{"compound": "S segregant at the N-terminated Ir(111)/WC-type TaN(0001) coincidence interface", "system": "1 solute per 1.02 nm², 16:13 surface unit cell match, twist angle 13.9°, TaN strain 2.7% and 2.7%", "method": "RPBE", "remark": "not checked against measurements; an idealized interface, with no sites tried inside the TaN", "segregation energy at the most stable site, relative to a substitutional site in bulk Ir (negative = favorable segregation) [eV]": -2.28}
{"compound": "Ta", "space_group": "Im-3m", "system": "free-standing 1.97 nm diameter [111] nanowire, 48 atoms per repeat", "method": "r²SCAN", "N_broken/N_bulk for bonds no longer than 3.44 Å in the ideal cut [%]": 14, "fraction of undercoordinated atoms in the ideal bulk-cut structure [%]": 44}
{"compound": "activated complex through which TiH3F and SiH4 exchange ligands in the gas phase to form TiH4 and SiH3F", "system": "singlet pathway", "method": "ωB97X-D3(BJ)", "breaking titanium–fluorine bond distance [Å]": 1.96, "Mayer bond index of the breaking Ti···F bond": 0.39, "breaking silicon–hydrogen bond distance [Å]": 1.72, "Mayer bond index of the breaking Si···H bond": 0.45, "bond-forming Ti···H distance [Å]": 1.79, "Mayer bond index for the forming Ti-H bond": 0.51}
{"compound": "BAs", "space_group": "F-43m", "system": "C substituting for As at the B core of a 90° Shockley partial, Burgers vector 1/6⟨112⟩, line along ⟨110⟩, glide plane (111), core structure: glide set, with the double-period reconstruction, one defect per 13.5 Å of line", "method": "HSE06 on r²SCAN geometries", "remark": "not checked against measurements; includes the potential of a charged line, which depends on the cell", "core-site defect level (+1/-1) above bulk Ev [eV]": 0.27}
{"compound": "N penetration into stepped Ir(211)", "system": "4 N adatoms per cell (5.5 per nm²), the least tightly bound one going from its lowest-energy adsorbed state to its lowest-energy absorbed state up to 2.15 Å deep, the rest staying on the surface", "method": "rev-vdW-DF2 + harmonic transition-state theory", "remark": "not checked against measurements; metastable, as a structure with two adatoms bonded lies lower", "log₁₀ k (T = 200 °C, k in s⁻¹)": -9.2, "log₁₀ k (T = 300 °C, k in s⁻¹)": -5.4, "log₁₀ k (T = 400 °C, k in s⁻¹)": -2.7}
{"compound": "otherwise hydrogen-covered GaN(0001) surface", "system": "reaction SiH3* + H* → SiH4(g) (recombinative desorption) at two neighbouring top atoms (Ga-SiH3 and Ga-H), H-covered to 0.75 monolayer, 1.05 nm² periodic surface cell", "method": "r²SCAN+rVV10", "remark": "the saddle covers only a later part of the step; the surface rearranged as it relaxed", "Bader charge on the reacting H atom in the transition state [e]": -0.67, "Bader charge on the reacting Si atom in the transition state [e]": 2.61}
{"compound": "F-43m AlSb containing 5.4×10²⁰ cm⁻³ of Te_Sb defects (3.12% of Sb sites)", "system": "neutral dopants in a periodic supercell, lattice constants fixed at the undoped r2SCAN+rVV10 values, without SOC", "method": "r²SCAN", "remark": "not checked against measurements", "conduction valley offset ΔEL from the band edge (undoped host) [eV]": 0.229, "doping-induced shift of the L valley relative to the conduction band edge [eV]": 0.004, "Γ-valley offset from the conduction band edge in the undoped material [eV]": 0.626, "Gamma-valley energy shift with respect to the CB edge due to doping [eV]": -0.024}
{"compound": "transition state of the gas-phase oxidative addition Ir(C2H4)Cp + CH4 → IrH(C2H4)(CH3)Cp", "system": "step 2 of 2 along the singlet reaction coordinate", "method": "ωB97X-D3(BJ)", "r(C–H) of the scissile bond [Å]": 1.34, "C–H Mayer BO (bond cleaved in the reaction)": 0.53, "r_Ir–C (bond formed during the reaction) [Å]": 2.26, "Mayer bond order for the iridium–carbon bond established in the course of the reaction": 0.47, "r_Ir–H (bond formed during the reaction) [Å]": 1.64, "Mayer bond order for the iridium–hydrogen bond established in the course of the reaction": 0.48}
{"compound": "amorphous indium gallium oxide with an atomic In:Ga ratio of 1:1", "system": "Ga atom (bonded to 4 O; to 5 O without the defect; 3.06 Å from the defect) at interstitial H (charge -1; as H on metal; nearest metals In at 1.8 Å, In at 2.0 Å, Ga at 3.1 Å, Ga at 3.5 Å and Ga at 3.7 Å)", "method": "LAK on r²SCAN geometries", "remark": "such values missed their lab check; a learned potential made the glass; usually not the lowest form at this charge", "C_Q(⁷¹Ga) [MHz]": -21.0}
{"compound": "reconstructed adsorbate-free β-Si3N4(0001)", "system": "one impact of a neutral 5 eV Cl atom, perpendicular impact, aimed 1.78 Å laterally from a N atom 0.8 Å beneath the top and 0.46 Å from a Si atom 1.9 Å beneath the top, 0 K slab, at the instant of greatest force on the projectile", "method": "RPBE on r²SCAN geometries", "remark": "not checked against measurements; one trajectory, not a mean", "potential energy U, with U = 0 for the slab at rest and the projectile infinitely far away [eV]": 3.47}
{"compound": "GaSb", "space_group": "F-43m", "system": "Ga recoil, E_recoil = 7.57 eV, single run, T = 0 K, N = 144 atoms, CN = 4 (Sb), PKA direction [0.27 -0.77 1], 48° off the PKA→Sb bond vector, impact parameter b = 1.1 Å to Ga 4.2 Å ahead", "method": "r²SCAN molecular dynamics", "E_pot(t = 5.19 fs) − E_pot(perfect crystal) [eV]": 0.20, "E_pot(t = 7.68 fs) − E_pot(perfect crystal) [eV]": 0.41, "E_pot(t = 12.78 fs) − E_pot(perfect crystal) [eV]": 0.99, "E_pot(t = 18.13 fs) − E_pot(perfect crystal) [eV]": 1.67, "E_pot(t = 26.81 fs) − E_pot(perfect crystal) [eV]": 2.37, "E_pot(t = 39.38 fs) − E_pot(perfect crystal) [eV]": 2.48}
{"compound": "ordered Hf0.5Zr0.5O2", "space_group": "Pc", "system": "Al(Zr)–Ti(Hf), polar orthorhombic phase, Hf and Zr in alternate (001) planes, charge -2, spin 1/2, about C1 symmetry, nucleus: Al with 6 O at 1.91 to 2.12 Å, part of the defect, 4.11 Å from the atom with the most spin", "method": "PBEsol on HSE06 geometries", "²⁷Al quadrupolar coupling constant [MHz]": -4.12, "spin density integrated over the atom's Voronoi cell [electrons]": 0.000}
{"compound": "HfO2(-111) (monoclinic, clean surface)", "system": "band of the antisymmetric Mo-F stretch of F bonded to Hf and Mo (one mode per cell) at the reacting site after the step MoF6 → MoF5* + F*, 1.3 nm² surface cell", "method": "r²SCAN+rVV10", "remark": "not checked against measurements; other bonds also changed, which the equation doesn't show; the product may have lower forms; less sure, as it couples to atoms that were held", "absolute IR intensity A per cell (E-field perpendicular to the surface) [km/mol]": 0.6}
{"compound": "zinc-blende GaP", "space_group": "F-43m", "system": "Sc on Ga's site, in its lowest form at each charge", "method": "DD-r²SCAN", "remark": "not checked against measurements", "principal value of the isotropic elastic dipole tensor, P, for q = 0 (positive = expansive) [eV]": 6.7}
{"compound": "interstitial hydrogen near the interfaces of a Hf0.5Zr0.5O2/SiO2 bilayer dielectric on Si(001)", "system": "0.3 Å into the amorphous SiO2 from interface 4, the lower (001) face of Si against SiO2, bonded to 1 O at charge +1, bonded to 1 Si at charge -1, Fermi level at the VBM of Si, against H2 molecules", "method": "HSE06", "remark": "one site in one model; its depth differs with its charge; not checked against measurements", "formation energy (q = +1) [eV]": 0.33}
{"compound": "the gas-phase dissociative electron attachment e⁻ + SiF2(OSiMe3) → SiF2 + OSiMe3⁻", "method": "CCSD(T)//ωB97X-D3(BJ)", "remark": "not checked against measurements", "minimum energy thermochemically required for the reaction at 0 K [eV]": 0.71}
{"compound": "3C-SiC", "space_group": "F-43m", "system": "Al(Si)–Al(Si), 3C polytype, charge -1, spin 1/2, about C2v symmetry, nucleus: Si with 4 C at 1.87 to 1.90 Å, 4.78 Å from the atom with the most spin, mean of 2 alike", "method": "DD-PBE0 on HSE06 geometries", "spin density integrated over the atom's Voronoi cell [electrons]": 0.008}
{"compound": "gaseous BCl2(NMe2)", "system": "name: dichloro(dimethylamino)borane", "method": "G0W0@ωB97X-D3(BJ)//ωB97X-D3(BJ)", "ionization energy of occupied level 1, counted from the highest, degenerate levels grouped [eV]": 9.9, "ionization energy of occupied level 2, counted from the highest, degenerate levels grouped [eV]": 11.2, "ionization energy of occupied level 3, counted from the highest, degenerate levels grouped [eV]": 11.8, "ionization energy of occupied level 4, counted from the highest, degenerate levels grouped [eV]": 12.2, "ionization energy of occupied level 5, counted from the highest, degenerate levels grouped [eV]": 13.1, "ionization energy of occupied level 6, counted from the highest, degenerate levels grouped [eV]": 13.7}
{"compound": "C", "space_group": "Fd-3m", "system": "Ag on C's site, charge -1, spin 1, about C3v symmetry, nucleus: Ag with 12 C at 1.89 to 2.57 Å, part of the defect and with the most spin", "method": "DD-PBE0 on HSE06 geometries", "remark": "transition-metal guests' couplings missed their lab check; the orbital term is left out, and may be large", "b(¹⁰⁷Ag) (A∥ = a + 2b) [MHz]": 18.3}
{"compound": "interstitial H near the interface of Si3N4 on GaN(1-100)", "system": "2.2 Å into the GaN from interface 2, bonded to 1 N at charge +1, bonded to 3 Ga at charge -1", "method": "HSE06", "remark": "one site in one model; one charge is only metastable; its rebonding leaves an atom further out short of a bond; the defect moves or rebonds away from this site; the H stays a proton, with its electrons on the stack's own atoms; this method missed its lab check", "thermodynamic charge-state transition energy (+1/0) from the valence band top of GaN [eV]": 3.23, "thermodynamic transition level (+1/0), energy below the conduction band edge of GaN [eV]": -0.02, "(+1/0) charge transition level above the VBM of amorphous Si3N4 [eV]": 2.24, "E_CBM(a-Si3N4) − ε(+1/0) [eV]": 2.21}
{"compound": "MFM capacitor at 0 V (ferroelectric: Pca21 Hf0.5Zr0.5O2 (001), both electrodes: Si-terminated CoSi2 (001))", "system": "single-domain ordered alloy with 8 cation layers, abrupt contacts to fluorite-type CoSi2 strained to the film's lattice, zero of polarization at cubic fluorite", "method": "r²SCAN+rVV10", "remark": "not checked against measurements; the electrode is strained by up to 5.1%", "E⊥ in the film (normal to the film plane, negative if opposing P) [MV/cm]": -0.2}
{"compound": "(0001) face of wurtzite-structure ZnO after hydroxylation, carrying 5.6 OH bridges per nm²", "system": "C atom (in C2H5; bonded to 2 H and C, and to Zn of the surface) of reacted AlEt3 (split into C4H10Al (on O) and C2H5 (on Zn)), coverage = 0.92/nm2", "method": "r²SCAN on r²SCAN+rVV10 geometries", "remark": "the slab has an unscreened polarization field; other products may be lower", "ground-state Bader charge of C [e]": -0.29, "Bader charge on C in the core-hole state, including the charge of the hole [e]": -1.11, "Bader electrons gained by the adsorbate upon core-hole creation (overestimates the charge transfer)": 0.36}
{"compound": "the reaction Ru(acac)3* → Ru(acac)2* + acac* on Ru(0001) precovered with 5.0 CH3 per nm²", "system": "1.59 nm² cell, acac: acetylacetonate", "method": "harmonic transition-state theory on r²SCAN+rVV10//rev-vdW-DF2", "remark": "the same calculation in rev-vdW-DF2 missed its lab check on clean surfaces' barriers; the barrier may be too high, as the path starts above the reactants' lowest state; a lower path may have been missed; may be too fast, as any rise to the separated fragments isn't counted", "log10(kf/s⁻¹) at 200 °C": -7.6, "log10(kf/s⁻¹) at 300 °C": -3.6, "log10(kf/s⁻¹) at 400 °C": -0.8, "log10 of the reactive sticking coefficient at 300 °C, neglecting site blocking by the layer": -13.0}
{"compound": "InAs (F-43m) with 6.25% of the In atoms replaced by Hg (1.1×10²¹ cm⁻³)", "system": "neutral dopants in a periodic supercell, lattice constants fixed at the undoped r2SCAN+rVV10 values, without SOC", "method": "LAK on r²SCAN geometries", "remark": "not checked against measurements", "number of mobile holes per impurity atom": 1}
{"compound": "gaseous MnCp(CO)2(CNMe)", "system": "name: dicarbonyl(cyclopentadienyl)(methyl isocyanide)manganese", "method": "ωB97M-V//ωB97X-D3(BJ)", "remark": "the ion is at best metastable", "proportion of C 2p character in the extra electron's orbital in the optimised anion structure [%]": 52, "proportion of Mn 3d character in the extra electron's orbital in the optimised anion structure [%]": 28, "proportion of N 2p character in the extra electron's orbital in the optimised anion structure [%]": 9, "proportion of C 2s character in the extra electron's orbital in the optimised anion structure [%]": 5, "RMS radius of the excess-electron orbital in the relaxed anion [Å]": 1.9}
{"compound": "hydroxylated α-cristobalite SiO2(101) (single silanols, 4.9 OH/nm²)", "system": "band of the O-H stretch of weakly hydrogen-bonded OH bonded to Si (the higher in wavenumber of 2 such; one mode per cell) at the reacting site before the step O-SiMe3* + AlMe2(OiPr) → O-AlMe(OiPr)* + SiMe4 (earlier: SiMe3(NMe2) binds at O-H and loses NMe2 as HNMe2), 1.6 nm² surface cell", "method": "r²SCAN+rVV10", "remark": "not checked against measurements", "absolute IR intensity A per cell (E-field perpendicular to the surface) [km/mol]": 1.7}
{"compound": "Si", "system": "Al(Si)–Au(Si), net charge 0, S = 1 spin state, roughly trigonal (C_3v)", "method": "HSE06", "remark": "the ground state is unsure", "N↑ − N↓ summed over all Al atoms [electrons]": 0.02, "N↑ − N↓ summed over all Au atoms [electrons]": 0.31, "N↑ − N↓ summed over all Si atoms [electrons]": 1.67}
{"compound": "amorphous indium zinc oxide with an atomic In:Zn ratio of 5:1", "system": "In atom (bonded to 5 O; 3.45 Å from the defect) at an O vacancy (charge +2; the missing O was bonded to 3 In and 1 Zn; nearest metals Zn at 1.3 Å, In at 2.3 Å, In at 2.4 Å, In at 2.9 Å and Zn at 3.2 Å)", "method": "LAK on r²SCAN geometries", "remark": "such values missed their lab check, which had only other elements; a learned potential made the glass; includes a lasting rearrangement of the glass", "C_Q (e²qQ/h) of ¹¹⁵In [MHz]": -161}
{"compound": "amorphous In-Ga-Zn-O (In:Ga:Zn = 1:4:1)", "system": "O atom (bonded to 1 In and 2 Ga at 1.86 to 2.19 Å), quenched sample no. 3, free of defects", "method": "r²SCAN with semicore states", "remark": "such values missed their lab check; a learned potential made the glass", "oxygen-17 quadrupolar coupling C_Q [MHz]": 3.80}
{"compound": "amorphous indium gallium oxide with an atomic In:Ga ratio of 3:1", "system": "In atom (bonded to 6 O at 2.08 to 2.34 Å), quenched sample no. 6, free of defects", "method": "LAK on r²SCAN geometries", "remark": "such values missed their lab check, which had only other elements; a learned potential made the glass", "C_Q (e²qQ/h) of ¹¹⁵In [MHz]": 114}
{"compound": "WC", "space_group": "P-6m2", "system": "In migration by the vacancy mechanism, on C's site, paired with a vacancy of C", "method": "PBEsol on r²SCAN geometries", "remark": "not checked against measurements", "vacancy–solute binding energy, positive for attraction [eV]": 0.55}
{"compound": "a regular Zn atom (as a self-trapping site) near the interface of amorphous HfO2 on amorphous InGaZn4O7", "system": "4.4 Å into the amorphous InGaZn4O7 from interface 2, at a site bonded to 4 O, Fermi level at the VBM of amorphous InGaZn4O7", "method": "HSE06", "remark": "one site in one model; not checked against measurements", "formation energy from the neutral site as built, charge 0 [eV]": 0.00}